Computed values

At the r²SCAN with spin-orbit coupling, by independent particles and with the shift to HSE06's gap, at 589 nm level, Pb<sub>8</sub>Ti<sub>15</sub>TcO<sub>39</sub>N (Cm) (gap: HSE06, wavelength: 589, thickness: 500) shows a refractive index at 589 nm including spin-orbit coupling (for photon energies below the direct gap) of 2.28 and a Δn at 589 nm (with SOC, for hν < direct E<sub>g</sub>) of 0.109.

According to r²SCAN with spin-orbit coupling, by independent particles and with the shift to G0W0's gap, at 589 nm, CaBi<sub>2</sub>MgCdI<sub>2</sub>Br<sub>10</sub> (C2) (gap: G0W0, wavelength: 589, thickness: 500) has a refractive index at 589 nm including spin-orbit coupling (for photon energies below the direct gap) of 2.17 and a Δn at 589 nm (with SOC, for hν < direct E<sub>g</sub>) of 0.155.